Simulation summary

hybrid DFT (HSE06) predicts that La<sub>12</sub>IrNb<sub>3</sub>O<sub>28</sub> [Pm] has a calculated band gap with spin-orbit coupling of 1.42 eV, a density of 6.52 g/cm³ and an energy above competing phases of 7 meV/atom. hybrid DFT (HSE06) predicts that Ru<sub>11</sub>ReO<sub>47</sub>Br [P1] has a calculated band gap with spin-orbit coupling of 2.92 eV. r2SCANh gives CuZn7Al7GeP8S8 [Cm] a calculated band gap with spin-orbit coupling of 1.56 eV, a density of 3.37 g/cm³ and an energy above competing phases of 20 meV/atom. hybrid DFT (HSE06) gives K<sub>4</sub>Ba<sub>8</sub>SbAs<sub>3</sub>O<sub>4</sub> [Pm] a calculated band gap with spin-orbit coupling of 1.56 eV.